HSE06 gives a Be_C-Al_C pair in cubic diamond (C) (charge 0, spin 1/2, about Cs symmetry, nucleus: C with 4 C at 1.50 to 1.55 Å, 1.5 Å from the atom with the most spin) a smallest-magnitude principal component of the carbon-13 HFC tensor of -10.3 MHz, an intermediate-magnitude principal value of the ¹³C hyperfine tensor of -14.0 MHz, a largest-magnitude principal value of the ¹³C hyperfine tensor of -15.2 MHz and a core-polarization contribution to the ¹³C isotropic hyperfine coupling constant of 0.32 MHz.

HSE06 predicts that a N_C-Cl_C pair in 4H-SiC (space group No. 186) (4H polytype, charge +1, spin 1/2, on the hexagonal site of C and the hexagonal site of C, about C1 symmetry, nucleus: C with 4 Si at 1.87 to 1.90 Å, 4.41 Å from the atom with the most spin) has a smallest-magnitude principal component of the carbon-13 HFC tensor of 22.1 MHz, an intermediate-magnitude principal value of the ¹³C hyperfine tensor of 22.2 MHz, a largest-magnitude principal value of the ¹³C hyperfine tensor of 26.4 MHz and a core-polarization contribution to the ¹³C isotropic hyperfine coupling constant of -0.92 MHz.